alpha-GeSe [Pnma], H on Se's site; r2SCAN+rVV10; Bader charge of the H atom (defect charge +1) -0.37 e; Bader charge of the H atom (defect charge -1) -0.37 e
interstitial hydrogen atom in a metal–insulator–metal structure of orthorhombic Hf<sub>0.5</sub>Zr<sub>0.5</sub>O<sub>2</sub> and W(001) electrodes, 3.0 Å inside the electrode from interface 1, 7.5×10¹³ per cm²; GGA-PBEsol (remark: one site in one model); Bader charge of the H atom -0.52 e
Ta3N5 [Cmcm], interstitial H; r²SCAN; Bader charge of the H atom (defect charge +1) 0.40 e
interstitial H in a stack of orthorhombic Hf0.5Zr0.5O2 between TiN(111) electrodes, 2.6 Å inside the electrode from interface 1, 6.3×10¹³ per cm²; GGA-PBEsol (remark: one site in one model); Bader charge of the H atom -0.36 e